When FePd₆Pt₂ (No. 12) is calculated with HSE06 hybrid DFT, the calculated band-gap energy is 0.00 eV. When manganese fluorotitanate (No. 225) (-1.5% biaxial strain in the (111) plane, other dimensions held) is calculated with HSE06 hybrid DFT, the largest on-site spin moment is 4.197 μ_B. When ordered Hf₀.₅Zr₀.₅SeTe (No. 12) is calculated with rVV10, the density of electronic states g(E) within roughly 0.2 eV on either side of the Fermi level is 0.167 states/eV per atom. When Br₅Cs₂HfI (No. 107) (-2% biaxial strain in the (110) plane) is calculated with DFT (PBEsol), the directionally averaged hole effective mass (harmonic mean) is 0.763 mₑ, the ΔE vs. the undeformed cell is 1.926 meV per atom and the ⟨σ∥⟩ (tension positive) is -0.424 GPa.